DFT results

According to rev-vdW-DF2, SnHf4S4Se6 (P3m1) (+2% uniaxial deformation along [1-100]) has an elastic strain energy of 3.347 meV per atom and an applied uniaxial stress (σ > 0 for tension) of 2.277 GPa.

At the DFT-PBEsol level, UK2O4 (I4/mmm) (biaxial ε_∥ = +3%, (100) plane) shows an elastic strain energy of 13.20 meV per atom and a mean in-plane stress (negative in compression) of 3.663 GPa.